DFT results

r2SCAN ΔSCF on r2SCAN+rVV10 geometries gives a C atom (in C6H18N3Si; bonded to 3 H and N; one of 6 alike) of reacted SiH(NMe2)3 (split into C6H18N3Si (on Si) and H (on Ni)) on bare NiSi(010), in the setting Pnma, whose b is the shortest axis (coverage 0.89 per nm²) (remark: its lab check passed, but had no case like this; the thin slab distorts; the surface is metastable, as it has a lower form; other products may be lower; the hole is probably overscreened in this small cell) an EB(C 1s) (EF = 0, calibrated to one experimental line) of 286.01 eV. RPBE ΔSCF on r2SCAN+rVV10 geometries gives an O atom (bonded to H and C, and to Mo of the surface) of intact adsorbed acetic acid on bare (110)-oriented molybdenum surface (adsorbed at a surface density of 0.89 × 10¹⁴ per cm²) (remark: not checked against measurements) a binding-energy shift ΔEb of the O 1s photoemission peak after adding the work function of the surface without adsorbates, taking O attached to H and C in gas-phase AcOH as zero of -2.07 eV. harmonic transition-state theory on RPBE//rev-vdW-DF2 gives the reaction CH2NH2* → CHNH2* + H* on Mo/N-terminated β-Mo2N(001) (remark: the program warned about an electronic state) a decadic logarithm of the forward rate coefficient in s⁻¹ at 200 °C of 4.2, a decadic logarithm of the forward rate coefficient in s⁻¹ at 300 °C of 5.6 and a decadic logarithm of the forward rate coefficient in s⁻¹ at 400 °C of 6.7. ωB97X-D3(BJ) gives the transition state of the gas-phase protolysis Ru(C2H5)Cp(CO)2 + HCOOH → Ru(HCOO)Cp(CO)2 + C2H6 (step 1 of 2 on the singlet surface) a d(Ru–C) for the bond broken by the reaction of 2.34 Å, a Ru-C MBO (bond broken on reaction) of 0.54, a d(H–O) for the bond broken by the reaction of 1.52 Å, a H-O MBO (bond broken on reaction) of 0.26, a Ru-O internuclear distance for the bond formed in going from reactants to products of 3.07 Å and a Mayer bond index of the Ru-O bond that the reaction creates of 0.04. r2SCAN+rVV10 gives SiCl2 on clean Cu(111) (non-dissociative adsorption, θ = 1.14 nm⁻²) (remark: a lower site may have been missed; at best metastable, as a reacted form is lower in r2SCAN+rVV10) an E_def(surface) of 0.03 eV, an E_def(adsorbate) of 0.00 eV, an E_int between the deformed adsorbate and surface of -2.40 eV, a nonlocal vdW term of the adsorption energy of -0.35 eV, a ΔZPE of adsorption of 0.03 eV and a highest harmonic wavenumber of the adsorbate of 525 cm-1. RPBE//r2SCAN+rVV10 predicts that the etch step (*O)SiF3 + HF(g) + HF(g) → *OH + HF(g) + SiF4(g) (HF breaking the last Si-O back bond, with a second HF as the proton's relay; once the site has reacted with 1 HF) on α-quartz SiO2(0001) surface with 9.7 F atoms/nm² (1.44 nm² slab model) (remark: r2SCAN+rVV10 missed its lab check on barriers; a higher saddle may lie on the way; the saddle covers only a later part of the step; the saddle covers only part of the step) has a reverse barrier from the adsorbed products of 2.48 eV. r2SCAN+rVV10 predicts that the etch step *AlF + *F → AlF2(g) (the Al is an adatom, and takes F from the terrace) on Al(111) with a terrace F coverage of 0.9 nm⁻² (A = 1.10 nm² per surface cell) (remark: not checked against measurements; the initial surface has a lower form) has a reaction energy to the adsorbed products, before desorption of -0.72 eV. HSE06 on r2SCAN geometries predicts that an O atom (bonded to 1 In, 1 Ga and 1 Zn; 2.75 Å from the defect) at an O vacancy holding one H (charge -1; as H on metal; the missing O was bonded to 1 In, 1 Ga and 2 Zn; nearest metals Zn at 1.7 Å, Zn at 1.8 Å, Ga at 1.8 Å, In at 2.6 Å and Zn at 3.3 Å) in InGaZnO4 (amorphous, quench rate = 270 K/ps) (remark: such values missed their lab check; a learned potential made the glass; it may ionize in a larger cell; metals trap two of the electrons, and in HSE06 such forms are almost never as stable as charge +1; the sign means little, as η is near 1) has a ¹⁷O quadrupolar coupling constant C_Q of 4.24 MHz. rev-vdW-DF2 on r2SCAN+rVV10 geometries gives single Bi atom on free-standing monolayer 1H-MoS2 with a single Mo vacancy (remark: not checked against measurements; assumes that the spin changes freely; leaving the opening costs more) an out-of-plane migration barrier through the layer, starting at the deepest site of 1.75 eV. CCSD(T)//PBE0-D3(BJ) predicts that the gas-phase reaction NbF4(NH2) → NbF4 + NH2 (remark: not checked against measurements) has a bond dissociation enthalpy at 298 K of 346.0 kJ/mol. ωB97M-V//ωB97X-D3(BJ) predicts that the dissociation of SnH3I⁻ into SnH3 and I⁻ in the gas phase (remark: not checked against measurements) has a dissociation energy at 0 K of 0.68 eV. BEEF-vdW on rescaled rev-vdW-DF2 geometries gives Sb_Ru in the outermost atomic layer of Ru(0001) (remark: the same calculation in rev-vdW-DF2 missed its lab check on pure metals) a substitutional incorporation energy (Sb source: gaseous SbH3 minus 3/2 H2, Ru sink: crystalline Ru) of -3.05 eV and a segregation energy relative to the equivalent site 4.2 Å below the surface (negative if this site is favored) of -2.54 eV. G0W0 from r2SCAN + r2SCAN+rVV10 relaxation energies gives silicon in an interstitial position (Si_i) in GeAsSe in Pnna (remark: a lower state may be missing; not converged with the cell's size; not checked against measurements) a (1+/2+) level relative to the valence band maximum of 0.77 eV. r2SCAN+rVV10//rev-vdW-DF2 predicts that Ni(CH2CHCH2)(ads) → Ni(CH2CHCH)(ads) + H(ads) on Ni-terminated δ-Ni2Si(100) (axes b < a < c) (remark: the same calculation in rev-vdW-DF2 missed its lab check) has an activation barrier relative to the adsorbed reactant of 0.78 eV. r2SCAN+rVV10 predicts that the band of the symmetric N-C stretch of CH3 bonded to N (mixed with the rock of CH3 bonded to N; 3 modes per cell) at the reacting site after the step Si-H* + Hf(NMe2)4 → Si-Hf(NMe2)3* + HNMe2 on H/Si0.5Ge0.5(100)-(2×1) with two H per dimer (one on each atom) (A_cell = 1.2 nm²) (remark: one random arrangement of the alloy; the product may have lower forms) has an ω_harm (lowest mode of the band) of 956 cm-1, a highest harmonic frequency in the band of 971 cm-1, a ν̃_harm (E ⊥ surface) of 965 cm-1 and a harmonic wavenumber for an electric field parallel to the surface of 959 cm-1. HSE06 at r2SCAN's lattice gives a carbon-for-arsenic substitution (C_As) in CuAu-type In0.5Ga0.5As (In and Ga in alternate (001) planes (the real alloy is mostly random), charge -1, C2v symmetry) a mean C–Ga distance over 2 neighbors of the defect C atom in a 64-site cell with one k-point of 2.045 Å. RPBE//rev-vdW-DF2 predicts that *Ti(N(CH3)2)2Cl2 + *AlH2 → *Ti(N(CH3)2)2Cl + *AlH2Cl on Al3Ti(110) (Al-terminated) has an activation energy relative to the separately adsorbed reactants of 0.50 eV. optB88-vdW//r2SCAN+rVV10 predicts that MoF6 adsorbed on β-Si3N4(0001) with 6.0 OH and 6.0 NH per nm² (1.50 nm² cell) (remark: not checked against measurements; includes a surface proton's move; the slab has a lower form) has a ΔE_ads for the molecularly adsorbed state (negative = stable) of -0.68 eV. r2SCAN-D4/SMD//B3LYP-D4 gives the aqueous GeH(OH)2-SiH3 + F⁻ reaction (Ge–Si cleavage, SiGe cluster model) (3 additional explicit H₂O, etchant at 1 mol L⁻¹, associative reaction path) (remark: this method missed its lab check) a relative Gibbs energy of the post-reaction complex (25 °C, separated reactants as zero) of -2.5 kJ/mol. transition-state theory on optB88-vdW//r2SCAN+rVV10 predicts that MoO2Cl2 adsorbed on a full inhibitor layer of (dimethylamino)trimethylsilane (bound by SiMe3(NMe2) + H* → SiC3H9* + C2H7N; 2.7 per nm²), less one molecule per cell, on amorphous WO3 with 4.1 OH/nm² (model of the native oxide on W) (1.46 nm² surface unit cell, gas-phase pressure of 10 Pa) (remark: not checked against measurements; one patch of a glass that a learned potential made; with estimated vibrations) has a log10(equilibrium coverage) of the molecularly adsorbed species at 400 °C, as a fraction of sites and with reactions neglected of -7.8. r2SCAN predicts that a substitutional chlorine impurity (Cl_C) in C in Fd-3m (+2 charge state with 1 unpaired e⁻) has an on-site spring constant k_min of chlorine in the most compliant direction of 26.9 eV/Å², an intermediate principal on-site spring constant k_mid of chlorine of 30.6 eV/Å² and a maximum principal value of the onsite force-constant tensor Φii of the chlorine atom of 30.6 eV/Å². PBEsol ΔSCF on r2SCAN+rVV10 geometries gives a C atom (in C2F3O2; bonded to 3 F and C) of reacted CF3COOH (split into C2F3O2 (on Ir) and H (on O)) on p(2×2)-O/Ir(111) (0.25 ML, fcc hollow) (adsorbed at a surface density of 0.98 × 10¹⁴ per cm²) (remark: its lab check passed, but had no case like this; other products may be lower) an EB(C 1s) (EF = 0, calibrated to one experimental line) of 291.62 eV. a collision-limit estimate on CCSD(T)//PBE0-D3(BJ) predicts that the gas-phase reaction Ti(SiCl3)(NMe2)3 → Ti(NMe2)3 + SiCl3 (remark: not checked against measurements) has a log₁₀ of the upper-bound high-pressure-limit rate coefficient in s⁻¹ at 200 °C of -13.9, a log₁₀ of the upper-bound high-pressure-limit rate coefficient in s⁻¹ at 300 °C of -8.0 and a log₁₀ of the upper-bound high-pressure-limit rate coefficient in s⁻¹ at 400 °C of -3.8. scalar-relativistic r2SCAN predicts that an isolated system of one neutral neon atom and one neutral gallium atom (pair energy minus the sum of the isolated-atom energies, lowest state found) (remark: not checked against measurements) has an E_int at R = 1 Å of 48.61 eV, an E_int at R = 1.1 Å of 29.53 eV, an E_int at R = 1.2 Å of 18.25 eV, an E_int at R = 1.3 Å of 11.53 eV, an E_int at R = 1.4 Å of 7.454 eV and an E_int at R = 1.5 Å of 4.929 eV. HSE06+D3(BJ)//r2SCAN+rVV10 gives iridium cluster (n = 2) on a monolayer MoS2 support (no reaction with the surface) (remark: the same calculation in r2SCAN+rVV10 missed its lab check; rests on an intact structure that is metastable against reacting with the surface) an energy of the heaped or upright form less the flat-lying form of 0.91 eV. B2GP-PLYP-D3(BJ)//ωB97X-D3(BJ) predicts that the gas-phase dissociation InMe2I → InMeI + CH3 (remark: not checked against measurements) has a BDE(0 K) of 2.54 eV. RPBE on r2SCAN geometries gives Al at an Ti site in a-TiSi (site average) (remark: not checked against measurements; a learned potential made the glass; some hops end in hardly any well; sites were chosen for an easy hop of the host's atom) an activation barrier for a jump into an adjacent vacant Ti site of 0.20 eV. HSE06 predicts that polar orthorhombic (Pca21) HfO2 with La on 6.25% of the cation sites and Mo on 3.12% of the cation sites (stress-free, one quasi-random Hf29La2MoO64 cell) has a mean strain-clamped static permittivity, electronic plus ionic of 23.9, a static dielectric constant for E ∥ a (long axis), clamped cell of 20.3, a strain-clamped static dielectric constant εbb of 26.1 and a static k value along the polar c axis at fixed strain of 25.2. B2GP-PLYP-D3(BJ)//ωB97X-D3(BJ) predicts that gaseous Al(NCO) (name: (isocyanato)aluminium) (remark: not checked against measurements; more diffuse functions might bind the anion more) has an adiabatic electron affinity Eea of 0.20 eV and an anion vertical electron detachment energy (VEDE) of 0.27 eV. r2SCAN ΔSCF on r2SCAN+rVV10 geometries predicts that an As atom (bonded to 3 H, and to Si of the surface) of intact adsorbed AsH3 on bare Si(100), with buckled dimers (p(2×2)) (coverage 0.85 per nm²) (remark: its lab check passed, but had no case like this; its calibration, in a metal, may not carry over; at best metastable, as a reacted form is lower) has an As 3d5/2 core-level binding energy (CLBE, from the surface's pre-adsorption vacuum level, aligned to one measured peak) of 48.67 eV. HSE06 ΔSCF gives a Ga atom (bonded to 4 N at 1.95 to 1.97 Å; 3.7 Å from the defect's centre; 1.6 Å into the GaN from the interface at the N face (000-1) of GaN) at interstitial H (charge +1; 2.3 Å into the GaN from the interface at the N face (000-1) of GaN) in a stack of Al2O3/GaN(0001) stack (remark: atoms' shifts narrowly missed their lab check; one small model of the interface; the glass has partly ordered) a XPS binding-energy shift of Ga 2p from the same atom's defect-free value of 0.31 eV. PBEsol predicts that tetragonal-phase ZrO2 with space group P42/nmc (epitaxially strained to the (111) plane of the polar phase at +2% biaxial strain, in its own lowest-energy orientation) (remark: not checked against measurements) has a shortest lattice parameter of the pseudocubic cell of 5.103 Å, a pseudocubic lattice parameter bpc, with apc ≤ bpc ≤ cpc of 5.103 Å and a longest edge of the pseudocubic cell of 5.227 Å.